First-principles data

Formula; System; Theory; Remark; Result
Ru(0001) with no preadsorbed species; band of the C-H stretch of CH bonded to two C and Ru (4 modes per cell) at the reacting site before the step C5H5* → C5H4* + H* (earlier: Cp is adsorbed alone), slab model with a cell area of 1.0 nm²; rev-vdW-DF2; -; mean length of the stretching bonds 1.093 Å
(101) surface of α-cristobalite SiO2 with 4.9 Q³ silanols/nm²; band of the Hf-Cl stretch of Cl bonded to Hf (one mode per cell) at the reacting site after the step Zn-O-H* + HfCl4 → Zn-O-HfCl3* + HCl (earlier: ZnMe2 binds at O-H and loses Me as CH4, then H2O replaces the grafted group's Me with OH, releasing CH4), slab model with a cell area of 1.6 nm²; r2SCAN+rVV10; the product may have lower forms; "mean length of the stretching bonds 2.362 Å; Cartesian force constant between the bond's two atoms (along the bond) 13.0 eV/Å²"
hydroxylated α-Al2O3(0001) with a bridging OH density of 15.3 nm⁻²; "band of the O-H stretch of hydrogen-bonded OH bonded to two Al (the lower in wavenumber of 2 such; one mode per cell) at the reacting site before the step O-H* + O-HfCl3* → (O)2HfCl2* + HCl (earlier: HfCl4 binds at O-H and loses Cl as HCl), slab model with a cell area of 1.4 nm²"; rev-vdW-DF2; -; mean length of the stretching bonds 0.985 Å
bare Cu(100); band of the symmetric Si-C stretch of CH3 bonded to Si (one mode per cell) at the reacting site after the step SiMe3(NMe2) → SiMe3* + NMe2*, 1.0 nm² cell; GGA-PBEsol; the product may have lower forms; mean length of the stretching bonds 1.903 Å